With r²SCAN with spin–orbit coupling, we obtain for Pb(N3)Br (space group Pnma) a spin splitting of the valence band of 0.00 meV, a spin-splitting coefficient α_VB of 0.00 eV Å, a conduction-band spin splitting of 0.00 meV and a coefficient α of the linear-in-k spin splitting in the conduction band of 0.00 eV Å.
Calculations on Na₁₄Fe₂O₉ (space group #2) with r²SCAN+U yield a saturation magnetization of 0.27 T.
Calculations on CsIrO₄ (space group #88) with DFT-r2SCAN yield an occupation n_5p per Cs atom of 5.9, a centroid of the occupied Cs 5p PDOS (E_VBM = 0) of -7.18 eV, an occupation n_5d per Ir atom of 5.8, a centroid of the occupied Ir 5d PDOS (E_VBM = 0) of -6.66 eV, an occupation n_2p per O atom of 4.7 and a centroid of the occupied O 2p PDOS (E_VBM = 0) of -3.88 eV.
With DFT-r2SCAN, we obtain for RbPdTl (space group #11) a V/N of 33 Å^3/atom.
With r²SCAN+U, we obtain for SrCrSi₄O₁₀ (space group #130) a shear elastic modulus of 37.7 GPa, an E-modulus of 100 GPa, a Poisson ratio of 0.33, a ρ of 3.14 g/cc, a bulk modulus B of 91.8 GPa and an A_U of 1.4.
With DFT-r2SCAN, we obtain for Li₄Yb₃Ge₂N₆ (space group #12) an occupation n_5d per Yb atom of 1.1, an E_F-referenced center of mass of the occupied Yb 5d partial DOS of -4.90 eV, an occupation n_4f per Yb atom of 13.8, an E_F-referenced center of mass of the occupied Yb 4f partial DOS of -0.27 eV, an occupation n_4s per Ge atom of 0.6 and an E_F-referenced center of mass of the occupied Ge 4s partial DOS of -9.22 eV.
With r²SCAN+rVV10, we obtain for BaSrAs (space group #11) a normalized volume derivative of the magnetic moment, (V/M)(dM/dV) of -0.31 and a bulk modulus B of 13.7 GPa.
Calculations on Cs₂RbLuCl₆ (space group #225) with r²SCAN+rVV10 shifted to the HSE06 gap yield a long-wavelength refractive index of 1.63, an optical dielectric constant of 2.65, a n(589 nm) of 1.65, an Abbe's number of 45, a direct absorption onset at α = 1 μm⁻¹ of 6.60 eV and a calculated absorption onset relative to the band gap of 0.14 eV.